Simulation summary

| Formula | System | Method | Remark | Result |
|---|---|---|---|---|
| Mn_4 supported on CH3-passivated Si(111), every top-layer Si atom capped by a single CH3 | lowest-lying isomer found, unreacted with the support | DFT (PBEsol) | the same calculation in r2SCAN+rVV10 missed its lab check; rests on an intact structure that is metastable against reacting with the surface; a cluster changed between flat and heaped in this method; its magnetic state differs between methods | cohesive energy per atom of the adsorbed cluster, including its bonding to the surface, vs. free atoms (positive = bound) 1.35 eV |
| m-ZrO2(-111)-supported W_4 cluster (bare support) | lowest-lying isomer found, unreacted with the support | HSE06+D3(BJ)//r²SCAN+rVV10 | the same calculation in r2SCAN+rVV10 missed its lab check | cohesive energy per atom of the adsorbed cluster, including its bonding to the surface, vs. free atoms (positive = bound) 5.05 eV |
| a 4-atom Co cluster on α-cristobalite SiO2(101) with 4.9 Cl per nm² | lowest form found, unreacted with the surface | r²SCAN+rVV10 | this method missed its lab check; may include a change of the surface itself; a lower flat form between the capping groups may have been missed; a much lower form may have been missed; rests on an intact structure that is metastable against reacting with the surface; the flat form may be barely stable, or a saddle | cohesive energy per atom of the adsorbed cluster, including its bonding to the surface, vs. free atoms (positive = bound) 2.07 eV; E_frag (2 + 2 atoms, fragments adsorbed) 2.59 eV |
| Nb6/Al(111) | lowest-lying isomer found, unreacted with the support | DFT (PBEsol) | the same calculation in r2SCAN+rVV10 missed its lab check; a larger cell may hold a lower, longer shape; rests on an intact structure that is metastable against reacting with the surface; the program warned about an electronic state | cohesive energy per atom of the adsorbed cluster, including its bonding to the surface, vs. free atoms (positive = bound) 6.23 eV |
| adsorbed niobium cluster of 5 atoms on clean RuAl(110) | lowest-lying isomer found, unreacted with the support | DFT (PBEsol) | the same calculation in r2SCAN+rVV10 missed its lab check; the program warned about an electronic state | cohesive energy per atom of the adsorbed cluster, including its bonding to the surface, vs. free atoms (positive = bound) 7.25 eV |
| Sb_3/F-TiN(111) (full F layer on the next N sites) | lowest-lying isomer found, unreacted with the support | RPBE | the same calculation in r2SCAN+rVV10 missed its lab check; an idealized termination | cohesive energy per atom of the adsorbed cluster, including its bonding to the surface, vs. free atoms (positive = bound) 1.65 eV |
| Nb_5 supported on non-terminated Ge(100) with a p(2×2) buckled-dimer structure | lowest-lying isomer found, unreacted with the support | rev-vdW-DF2 | the same calculation in r2SCAN+rVV10 missed its lab check; an atom lies within the surface; rests on an intact structure that is metastable against reacting with the surface; the program warned about an electronic state | cohesive energy per atom of the adsorbed cluster, including its bonding to the surface, vs. free atoms (positive = bound) 6.40 eV |
| platinum cluster (n = 5) on a monolayer MoTe2 support | lowest-lying isomer found, unreacted with the support | DFT (PBEsol) | the same calculation in r2SCAN+rVV10 missed its lab check; the program warned about an electronic state | cohesive energy per atom of the adsorbed cluster, including its bonding to the surface, vs. free atoms (positive = bound) 4.56 eV |